DFT results

According to optB88-vdW//rev-vdW-DF2, the reaction CHCHCCCH* → CHCHCCC* + H* on Ni/Si-terminated NiSi(111) (remark: the same calculation in rev-vdW-DF2 missed its lab check) has an activation energy (Ea) relative to the adsorbed reactant state of 2.00 eV. According to ωB97M-V//r2SCAN+rVV10, the reaction O-H* + HfCpCl3 → O-HfCl3* + CpH (HfCpCl3 = trichloro(cyclopentadienyl)hafnium) on amorphous Ta2O5 with 4.7 OH per nm² (1.27 nm² cell) (remark: r2SCAN+rVV10 missed its lab check on barriers; includes a surface proton's move; one patch of a glass that a learned potential made; other bonds change too; the slab has a lower form) has an activation barrier relative to the adsorbed state of 1.52 eV. At the RPBE//r2SCAN+rVV10 level, the reaction Cl* + H* → HCl(g) (recombinative desorption) at the two atoms of one dimer (Ge-Cl and Sn-H) on otherwise H-terminated Ge(001)-(2×1) (surface cell area 2.56 nm²) (remark: not checked against measurements) shows a net reaction energy to the desorbed, separated products of 1.05 eV, a reaction energy, final state = products on the surface before desorption of 1.08 eV and an E_des (product) of -0.03 eV. At the r2SCAN ΔSCF on r2SCAN+rVV10 geometries level, an N atom (in C8H21HfN2O; bonded to 2 C and Hf) of the adsorbed product of the step O-Hf(NEt2)3* + H2O → O-Hf(NEt2)2(OH)* + HNEt2 (earlier: Hf(NEt2)4 binds at O-H and loses NEt2 as HNEt2) on HfO₂(1̄11) (monoclinic, hydroxylated, 2.3 terminal OH nm⁻² + 2.3 bridging OH nm⁻²) (areal coverage of 0.76 per square nanometer) (remark: not checked against measurements; the product may have lower forms) shows a core-level N 1s binding-energy shift (relative to N bonded to 2 C and Hf in gaseous Hf(NEt2)4) of 0.11 eV, an initial-state part of the N 1s shift (relative to N bonded to 2 C and Hf in gaseous Hf(NEt2)4) of 0.80 eV and a final-state (screening) part of the N 1s shift (relative to N bonded to 2 C and Hf in gaseous Hf(NEt2)4) of -0.69 eV. At the r2SCAN with semicore states level, an O atom (bonded to 1 Ga and 2 Zn at 1.83 to 1.99 Å) in amorphous mixed oxide of indium, gallium and zinc in the atomic proportions 1:1:2 (pristine structure from quench run 5) (remark: such values missed their lab check; a learned potential made the glass) shows a ¹⁷O quadrupole coupling C_Q (eQV_zz/h) of 5.33 MHz. According to r2SCAN on r2SCAN+rVV10 geometries, the adsorbed product of the step Hf-O-H* + LaCp3 → Hf-O-La(C5H5)2* + CpH (earlier: HfCl4 binds at O-H and loses Cl as HCl, then H2O replaces the grafted group's Cl with OH, releasing HCl (three times)) on α-cristobalite SiO₂(101) surface with 4.9 single silanol groups per nm² (areal coverage of 0.61 per square nanometer) (remark: the product may have lower forms) has a vacuum-level shift upon adsorption (vs. the adsorbate-free surface) of -0.55 eV. According to RPBE, the Σ3 asymmetric tilt GB in fcc Rh, (331̄) plane of one grain facing (1 1 13) of the other, tilt axis [11̄0] (remark: not checked against measurements; the cut leaves faces that lie above the crystal's plain ones) has a W_sep (work of separation) of 3.59 J/m^2. According to ωB97M-V//r2SCAN+rVV10 with a CCSD(T) cluster correction, the reaction SiH2Cl* → SiH* + HCl(g) (elimination from an adsorbed fragment; the group's Cl leaves with one of its own H atoms) at two bonded surface atoms (Ge-SiH2Cl and Ge-H) on otherwise H-passivated Ge(110) surface (surface cell area 1.36 nm²) (remark: not checked against measurements) has a reaction barrier of 3.19 eV, an energy barrier of the reverse surface reaction, from adsorbed products of 0.32 eV and an energetic span δE, max(Ej − Ei) with state j after state i, desorption included of 3.19 eV. According to DFT (r2SCAN), an O atom (bonded to 2 In, 1 Ga and 1 Zn; 3.05 Å from the defect) at interstitial H (charge +1; as a hydroxyl; nearest metals Zn at 2.4 Å, In at 2.6 Å, In at 2.7 Å, Zn at 2.9 Å and Zn at 3.0 Å) in a-InGaZnO₄ (cooling rate 3 K/ps) (remark: not checked against measurements; a learned potential made the glass; without the cell's charged background, about 0.2 eV higher per unit of positive charge; with the core hole its sign may differ) has an initial-state O 1s core-level binding energy shift relative to the O average in the defect-free film of 0.86 eV and an initial-state O 1s core-level binding energy shift relative to the same atom in the defect-free structure of 0.23 eV. According to CCSD(T)//ωB97X-D3(BJ), the gas-phase EI fragmentation pathway AsOI₂ + e⁻ → AsI₂ + O⁺ + 2e⁻ (remark: not checked against measurements) has a thermochemical reaction threshold ΔE(0 K) of 16.97 eV. According to harmonic transition-state theory on optB88-vdW//rev-vdW-DF2, the elementary step Mo(PF₃)₅* + * → Mo(PF₃)₄* + PF₃* on tetragonal MoSi₂(112) with Si termination (remark: the same calculation in rev-vdW-DF2 missed its lab check on barriers) has a 200 °C forward rate constant, log10(k/s⁻¹) of 0.6, a 300 °C forward rate constant, log10(k/s⁻¹) of 3.0 and a 400 °C forward rate constant, log10(k/s⁻¹) of 4.7. At the rev-vdW-DF2 level, Hf(OEt)4 adsorbed on W(110), with half a layer of O in threefold hollows (2×1) (coverage 0.59 per nm², intact) shows a length of the shortest adsorbate-to-surface Hf-O bond of 2.17 Å. At the r2SCAN+rVV10//rev-vdW-DF2 level, the splitting of SiBr₃N(CH₃)₂* into N(CH₃)₂* and SiBr₃* on the TaSi₂(101̄2) surface with silicon as the outermost layer (remark: the same calculation in rev-vdW-DF2 missed its lab check) shows an activation energy (Ea) relative to the adsorbed reactant state of 1.18 eV and a transition-state energy relative to the gas-phase reactant of 0.36 eV. At the r2SCAN-D4/SMD//B3LYP-D4 level, the aqueous cleavage of the Si-O bond of Si(SiH3)3-OH (a cluster model of silicon) by HF with H3O⁺ (3 further explicit waters, etchant at 1 mol/L, its parts already together, direct path with no adduct) (remark: this method missed its lab check; the change with temperature is unreliable) shows a base-10 logarithm of the per-bond Eyring rate in s⁻¹ at 80 °C and a pre-associated etchant concentration of 1 mol L⁻¹ of 3.7. At the r2SCAN+rVV10 + SOC level, a vacant tungsten site in free-standing monolayer WS₂ (2H polytype) with both in-plane lattice constants expanded by 2% (remark: such values missed their lab check) shows a charge-state transition level (-1/-2) referenced to the VBM of 1.81 eV, a charge-state transition level (-1/-2) under the CBM of -0.38 eV and an ε(-1/-2) − E_vac of -3.98 eV. According to r2SCAN on HSE06 geometries, an oxygen–titanium divacancy in tetragonal SrTiO₃ (I4/mcm, No. 140) (charge -1, spin 1/2, on the O site with 4 Sr and 2 Ti at a mean 2.49 Å, about C1 symmetry, nucleus: Sr with 11 O at 2.51 to 2.84 Å, 2.51 Å from the atom with the most spin) (remark: this charge is never the stable one; some of the distortion may be the host's own; the isotropic part lacks core polarization) has an isotropic HFC of ⁸⁷Sr of 3.85 MHz and an axial hyperfine constant b(⁸⁷Sr) (with A∥ = a + 2b) of -0.16 MHz. At the optB88-vdW//rev-vdW-DF2 level, cyclo-[C(CH(CH₃)₂)CH₂CH₂CH(CH₃)CH₂CH₂] on Ru(101̄1) (remark: the same calculation in rev-vdW-DF2 missed its lab check) shows a reaction energy of formation from gaseous CH₄ and gaseous H₂ of 5.75 eV. At the transition-state theory on r2SCAN+rVV10 level, the reaction N-H* + SiMe3(NHSiMe3) → N-SiMe3* + SiMe3(NH2) (SiMe3(NHSiMe3) = hexamethyldisilazane) on amorphous Si₃N₄ with surface densities of 4.3 NH₂ and 4.3 NH per nm² (1.16 nm² supercell, gas pressure 10 Pa) (remark: this method missed its lab check on sticking probabilities; its edge-sharing tetrahedra may be unusually reactive; one patch of a glass that a learned potential made; the slab has a lower form) shows a log10 of the net rate per site in s⁻¹ at 150 °C, for this reaction in the absence of competing ones of -13.0, a log10 of the net rate per site in s⁻¹ at 250 °C, for this reaction in the absence of competing ones of -10.9, a log10 of the net rate per site in s⁻¹ at 350 °C, for this reaction in the absence of competing ones of -9.5 and a log10 of the net rate per site in s⁻¹ at 450 °C, for this reaction in the absence of competing ones of -8.4. According to DFT (r2SCAN), a Be interstitial defect in β-Ga₂O₃ (C2/m, No. 12) (minimum-energy geometry along the jump path) (remark: not checked against measurements) has a P_min (q = +2, EF at VBM), lowest principal value of the elastic dipole tensor Pij (P > 0 for expansion) of -1.3 eV, an intermediate principal value of the elastic dipole tensor (positive = expansive) for charge state +2, Fermi level at the VBM of 2.8 eV and a largest principal value of the elastic dipole tensor in charge state +2 with the Fermi level at the VBM (positive for lattice expansion) of 9.3 eV. At the LAK level, Cl replacing O in the Mo(110) / a-SiO₂ / Mo(110) stack with 1.8 O atoms per nm² in excess (2.0 Å from the outermost electrode layer at interface 1, site with 2 Mo + 1 Si nearest neighbours, areal density 8.9×10¹³ cm⁻²) (remark: one site in one model; the defect moves or rebonds away from this site; includes another atom's leaving its site) shows a number of electrons the electrode gains from the defect, from Bader analysis of -0.75 and a Bader charge of the Cl atom of -0.64 e. According to CCSD(T)//ωB97X-D3(BJ), the gas-phase dissociation TaMeCl3 → TaMeCl2 + Cl (remark: not checked against measurements; a ground state's spin is unsure) has a bond dissociation energy D_0 of 4.58 eV. According to rev-vdW-DF2, Mo in place of one Ta atom 4.6 Å below the Ta(110) surface (remark: this method missed its lab check on pure metals) has an E_f(Mo_Ta) with respect to solid Mo and Ta of -0.39 eV. According to transition-state theory on optB88-vdW//r2SCAN+rVV10, (2,4-dimethylpentadienyl)(ethylcyclopentadienyl)ruthenium adsorbed on Si(100)-(2×1), with one H on each dimer atom (1.18 nm² cell) (remark: not checked against measurements; crowded by its periodic images) has a kB T² d ln k_des/dT for molecular desorption at 250 °C of 0.76 eV, a log10 of the rate constant for non-dissociative desorption in s⁻¹ at 150 °C of 8.7, a log10 of the rate constant for non-dissociative desorption in s⁻¹ at 250 °C of 10.5, a log10 of the rate constant for non-dissociative desorption in s⁻¹ at 350 °C of 11.6 and a log10 of the rate constant for non-dissociative desorption in s⁻¹ at 450 °C of 12.4. At the rev-vdW-DF2 level, H₂O adsorbed on the Al/Co termination of CoAl(110) shows a d(O_ads–Al_surf), shortest of 2.11 Å and an O–H bond length in the adsorbate of 0.98 Å. At the scalar-relativistic r2SCAN level, the O + Sr system (two neutral atoms in free space) (lowest-lying state found, rV(r)/(Z_1Z_2) in atomic units) (remark: not checked against measurements) shows a screening function at an interatomic distance of 1 Å of 0.00958, a screening function at an interatomic distance of 1.1 Å of 0.00593, a screening function at an interatomic distance of 1.2 Å of 0.00348, a screening function at an interatomic distance of 1.3 Å of 0.00177, a screening function at an interatomic distance of 1.4 Å of 0.000513 and a screening function at an interatomic distance of 1.5 Å of -0.000426. According to r2SCAN on HSE06 geometries, a carbon–silicon divacancy in 4H-SiC (P6₃mc, No. 186) (4H polytype, charge +1, spin 3/2, on the hexagonal site of C and the hexagonal site of Si, about C3v symmetry, nucleus: C with 3 Si at 1.84 to 1.85 Å, with the most spin, mean of 3 alike) (remark: a state with opposed spins is lower; not HSE06's ground state) has a spin-up minus spin-down electron count in the atom's Voronoi cell of 0.758 electrons. At the DFT (PBEsol) level, substitutional Ge at the Σ5(210)[001] symmetric tilt grain boundary in fcc Cu (uniaxial tensile strain along the GB normal at 0 K with fixed transverse dimensions, one germanium atom per 0.14 nm² of GB, bicrystal of 30 sites, 3.6 Å wide at its narrowest, 12 Å between GBs) (remark: not checked against measurements; the boundary with Ge rearranged before its highest stress) shows an ideal tensile strength change vs. pristine GB of -21.6 %. According to r2SCAN+rVV10, polar orthorhombic (Pca21) ZrO2 with Lu on 6.25% of the cation sites and Ta on 6.25% of the cation sites (stress-free, one quasi-random Zr28Lu2Ta2O64 cell, uniform polarization reversal with oxygen crossing the cation planes, through Pbcm) (remark: not checked against measurements) has a polarization reversal barrier of 128.7 meV per formula unit, an energy of the switched state referenced to the as-built state, dopants staying on the same sites of -0.3 meV per formula unit and a half of the polarisation reversal 2P_s along the c-axis of 66.6 μC/cm². According to ωB97X-D3(BJ), gaseous SiCl(NMe2)⁻ (doublet, anion of: chloro(dimethylamido)silicon) has a Si partial atomic charge (Hirshfeld) of -0.23 e, a Cl partial atomic charge (Hirshfeld) of -0.40 e, a sum of Hirshfeld atomic charges in the dimethylamido ligand of -0.38 e, a spin population (Hirshfeld) of the silicon atom of 0.79, a spin population (Hirshfeld) of the chlorine atom of 0.07 and a dimethylamido ligand spin population from Hirshfeld analysis of 0.14. At the DFT-LDA level, AlN (wurtzite), Mg content 16.7% and Zr content 16.7% of cation sites ((0001) film, εxx = εyy = +3%, single SQS cell (Al₃₂Mg₈Zr₈N₄₈)) (remark: the same calculation in r2SCAN+rVV10 missed its lab check) shows an ε∞ perpendicular to c of 5.39 and an ε∞ parallel to c of 5.73. According to PBEsol ΔSCF on r2SCAN+rVV10 geometries, a surface N atom (bonded to H and Al, and to Hf of the adsorbate; 0.1 Å above the adsorbate-free surface's top heavy atom) beside the adsorbed product of the step N-H* + N-Hf(NH2)3* → (N)2Hf(NH2)2* + NH3 (earlier: HfCl4 binds at N-H and loses Cl as HCl, then NH3 replaces the grafted group's Cl with NH2, releasing HCl (three times)) on AlN(101̄0) with one NH₂ adsorbed at each top-layer Al site and one H at each top-layer N site (areal coverage of 1.08 per square nanometer) (remark: its lab check passed, but had no case like this; the product may have lower forms) has a N 1s binding energy (referenced to the vacuum level of the adsorbate-free surface, calibrated to one measured line) of 400.84 eV and a XPS chemical shift of N 1s from the substrate component of -0.11 eV. At the ωB97M-V/C-PCM//B3LYP-D4 level, Si–C scission (cluster: SiF₃-CH₃, model for: low-k OSG, etchant: HF, solvent: water) (plus 4 explicit H2O, etchant conc. 1 M, proceeding associatively) (remark: this method missed its lab check) shows a G(reactant complex) − G(separated reactants) at 25 °C of 39.1 kJ/mol, a ΔG at 25 °C from the separated reactants to the first transition state (Si–F bond formation with hydrogen transfer) of 50.4 kJ/mol, a ΔG of the adduct intermediate with respect to the separate reactants at 25 °C of 35.1 kJ/mol, a Gibbs energy of the second transition state relative to the separated reactants (Si-O forms, Si-C breaks and 2 H transfers, 25 °C) of 150.5 kJ/mol and a Gibbs free energy change from the separated reactants to the product complex at 25 °C of -68.7 kJ/mol.